Calculated properties

1. Si0.5Ge0.5(100)-(2×1), with one H on each dimer atom versus amorphous SiO2 with 4.1 OH per nm², initial uptake of PH3 with no inhibitor, precursor at 10 Pa: transition-state theory on ωB97M-V//r2SCAN+rVV10 (no better than guessing on published processes) (remark: r2SCAN+rVV10 missed its lab check on sticking probabilities; first steps on ideal surfaces, not a film's selectivity; one patch of a glass that a learned potential made; the limits are for a further step that takes 1 s or no time; the slab has a lower form; this approach missed its lab check on selectivity) lower limit of log10 of the uptake rate on H-terminated SiGe over that on SiO2 (400 °C) 3.3, lower limit of log10 of the uptake rate on H-terminated SiGe over that on SiO2 (500 °C) 2.6, lower limit of log10 of the uptake rate on H-terminated SiGe over that on SiO2 (600 °C) 1.1, upper limit of log10 of the uptake rate on H-terminated SiGe over that on SiO2 (400 °C) 6.3, upper limit of log10 of the uptake rate on H-terminated SiGe over that on SiO2 (500 °C) 6.8, upper limit of log10 of the uptake rate on H-terminated SiGe over that on SiO2 (600 °C) 6.6